At the DFT-PBEsol level, the H interstitial (H_i) in diamond-cubic Ge (at the measured lattice, charge +1, D3d symmetry) shows a ⟨d(H–Ge)⟩ (defect H, 2 neighbors, 64-site cell, 1 k-point) of 1.661 Å.